{"compound": "the reaction Ir(MeCp)(chd)* → Ir(cyclo[C(CH2)CHCHCHCH])(chd)* + H* on Ir(111) precovered with 3.7 NH per nm²", "system": "1.61 nm² cell, chd: 1,3-cyclohexadiene", "method": "optB88-vdW//rev-vdW-DF2", "remark": "the same calculation in rev-vdW-DF2 missed its lab check on clean surfaces' barriers; the search may have missed a lower arrangement of the layer; any barrier to entering the layer is left out", "transition-state level on the energy profile, with the gas-phase reactant as zero [eV]": 0.14}
{"compound": "adsorbate-free Rh (111) facet", "system": "O atom (in H2O; bonded to 2 H, and to Rh of the surface) of reacted H2O2 (split into O (on Rh) and H2O (on Rh)), coverage = 1.01/nm2", "method": "r2SCAN on r2SCAN+rVV10 geometries", "remark": "other products may be lower", "atoms-in-molecules (AIM) charge on O in the ground state [e]": -1.25, "Bader charge on core-ionised O, counting the hole's positive charge [e]": -1.24, "Bader electron gain ΔN of the adsorbate in response to core ionization (overestimates the transferred charge)": 0.49}
{"compound": "a free-standing (011) film of 5 cation layers cut from non-polar orthorhombic (Pbcn) ZrO2", "system": "indexed on a 5.0 × 5.6 × 5.2 Å cell, bare", "method": "r2SCAN+rVV10", "remark": "not checked against measurements; the Pbcn crystal isn't quite a minimum; it may have no barrier to the lower form; only metastable", "surface energy σ (mean of both faces) [J m⁻²]": 1.94, "E − E(bulk monoclinic P21/c) [meV per cation]": 1074.5, "ΔE above the lowest-energy configuration found for the same film [meV per cation]": 61, "absolute electrostatic potential energy difference between the vacuum regions on either side of the slab [eV]": 0.00}
{"compound": "uncharged aqueous species [Ru(HO2)2(OH)2(H2O)2]", "system": "octahedral, triplet, ligand bound by 2 O, protonated at O ×2; ligand, in any protonation state: peroxide", "method": "B3LYP-D4/C-PCM with no outer waters", "highest harmonic frequency [cm⁻¹]": 3780}
{"compound": "the gas-phase silylation Co(CH2CHCH2)(CO)3 + SiH2Cl2 → Co(SiHCl2)(CO)3 + CH3CHCH2", "method": "transition-state theory with Eckart tunneling on ωB97M-V//ωB97X-D3(BJ)", "remark": "not checked against measurements; part of the path wasn't followed, so the barrier may be higher", "log10 k_HPL at 100 °C (k in cm³/molecule/s)": -25.1, "log10 k_HPL at 200 °C (k in cm³/molecule/s)": -23.0, "log10 k_HPL at 300 °C (k in cm³/molecule/s)": -21.6, "log10 k_HPL at 400 °C (k in cm³/molecule/s)": -20.5}
{"compound": "single In-for-Si substitution in the terminating Si plane of NiSi2(111)", "method": "rev-vdW-DF2", "remark": "this method missed its lab check on pure metals", "substitution energy of In for Si (In referenced to gas-phase InH3 minus 3/2 H2, Si to solid Si) [eV]": -2.26, "energy of segregation from the corresponding site 4.6 Å deep to this site (negative if favorable) [eV]": -1.02}
{"compound": "Si2N2O", "space_group": "Cmc21", "system": "Cu on Si's site, charge -1, spin 1, about C1 symmetry, nucleus: O with 1 Si at 1.59 Å and 1 Cu at 1.82 Å, 1.82 Å from the atom with the most spin", "method": "DFT-HSE06", "p-orbital spin population in the atom's PAW sphere [electrons]": 0.102}
{"compound": "amorphous InGaZnO4 of low density (4.75 g/cm³)", "system": "Zn atom (bonded to 4 O; to 3 O without the defect; 2.43 Å from the defect) at interstitial H (charge +1; as a hydroxyl; nearest metals Zn at 2.4 Å, In at 2.5 Å, Zn at 2.6 Å, Ga at 3.3 Å and Ga at 3.7 Å)", "method": "HSE06 on r2SCAN geometries", "remark": "such values missed their lab check; a learned potential made the glass; the sign means little, as η is near 1", "zinc-67 quadrupolar coupling C_Q [MHz]": -25.4}